DFT results

## B2Co2Ho [I4/mmm]
r²SCAN results
lowest plasma frequency ωp along any direction: 3.99 eV
max. eigenvalue of the ωp tensor: 5.32 eV
r.m.s. velocity on the Fermi surface: 5.60 10⁵ m/s
ρ0λ: 14.1 10⁻¹⁶ Ω m²
product of bulk resistivity and mean free path along the most favourable axis: 9.7 10⁻¹⁶ Ω m²
ρλ along the worst axis: 18.1 10⁻¹⁶ Ω m²

## AlPt2Sc [Fm-3m]
r²SCAN results
lowest plasma frequency ωp along any direction: 6.54 eV
max. eigenvalue of the ωp tensor: 6.54 eV
plasma frequency ωp along a: 6.54 eV
ħω_p,b: 6.54 eV
plasma energy along the c direction: 6.54 eV
r.m.s. velocity on the Fermi surface: 7.92 10⁵ m/s

## C2Hf3Zr2 [P3m1]
GGA-PBEsol results
lowest plasma frequency ωp along any direction: 0.99 eV
max. eigenvalue of the ωp tensor: 3.21 eV
plasma frequency ωp along a: 3.21 eV
ħω_p,b: 3.21 eV
plasma energy along the c direction: 0.99 eV
r.m.s. velocity on the Fermi surface: 3.20 10⁵ m/s

## Cd4Os7Pr23 [P6_3mc]
r²SCAN results
lowest plasma frequency ωp along any direction: 0.81 eV
max. eigenvalue of the ωp tensor: 0.90 eV
plasma frequency ωp along a: 0.90 eV
ħω_p,b: 0.90 eV
plasma energy along the c direction: 0.81 eV
electron velocity at the Fermi level: 1.00 10⁵ m/s

## As3CsHf2Te6Zr4 [C2/m]
GGA-PBEsol results
lowest plasma frequency ωp along any direction: 0.33 eV
max. eigenvalue of the ωp tensor: 3.57 eV
plasma frequency ωp along a: 3.57 eV
ħω_p,b: 3.54 eV
plasma energy along the c direction: 0.33 eV
r.m.s. velocity on the Fermi surface: 4.94 10⁵ m/s

## Ir3La5 [I-4]
r²SCAN results
lowest plasma frequency ωp along any direction: 0.80 eV
max. eigenvalue of the ωp tensor: 0.97 eV
plasma frequency ωp along a: 0.97 eV
ħω_p,b: 0.97 eV
plasma energy along the c direction: 0.80 eV
electron velocity at the Fermi level: 1.20 10⁵ m/s

## C2Ga5GeTa10 [Amm2]
r²SCAN results
lowest plasma frequency ωp along any direction: 2.37 eV
max. eigenvalue of the ωp tensor: 2.98 eV
plasma frequency ωp along a: 2.98 eV
ħω_p,b: 2.38 eV
plasma energy along the c direction: 2.37 eV
r.m.s. velocity on the Fermi surface: 3.57 10⁵ m/s

## K4NaBa [P4mm]
r²SCAN results
lowest plasma frequency ωp along any direction: 2.47 eV
max. eigenvalue of the ωp tensor: 2.95 eV
plasma frequency ωp along a: 2.47 eV
ħω_p,b: 2.47 eV
plasma energy along the c direction: 2.95 eV
r.m.s. velocity on the Fermi surface: 4.65 10⁵ m/s